DFT results

amorphous InGaZnO4 of low density (5.53 g/cm³), O atom (bonded to 1 In, 1 Ga and 2 Zn at 1.90 to 2.22 Å), defect-free, quenched sample 4 | DFT (r2SCAN) (remark: such values missed their lab check; a learned potential made the glass) | C_Q(¹⁷O): 3.07 MHz | electric-field-gradient (EFG) asymmetry η: 0.53